Simulation summary

Calculations on an O vacancy with added 2 H near the interface of amorphous SiO2 on amorphous InGaZnO4 (0.7 Å into the amorphous InGaZnO4 from interface 2) with r²SCAN (remark: one site in one model; one charge is only metastable; the passivant doesn't stay bonded at the defect; includes a wider rearrangement of the stack; an unsure charge correction; its depth differs with its charge; the same calculation in HSE06 missed its lab check) yield a transition level above valence band of amorphous InGaZnO4 (+4/+2) of 1.95 eV.